Computed values

Cs₂RbTlPd₂S₄ in Cm, sheared by +1.12% between the [001] and [010] axes by DD-RSH-CAM → theoretical band gap 2.7 eV